First-principles data

When V_O defect in amorphous InGaZnO4 with a low density of 5.24 g/cm³ (mean across samples) is calculated with HSE06 + transition-state theory with r2SCAN prefactors (remark: a learned potential made the glass; not checked against measurements), the log10 of the defect's diffusivity in cm²/s (at 100 °C, Fermi level at the conduction band minimum, with trapping at charge 0) is -25.4, the log10 of the defect's diffusivity in cm²/s (at 200 °C, Fermi level at the conduction band minimum, with trapping at charge 0) is -20.1, the log10 of the defect's diffusivity in cm²/s (at 300 °C, Fermi level at the conduction band minimum, with trapping at charge 0) is -16.7 and the log10 of the defect's diffusivity in cm²/s (at 400 °C, Fermi level at the conduction band minimum, with trapping at charge 0) is -14.3.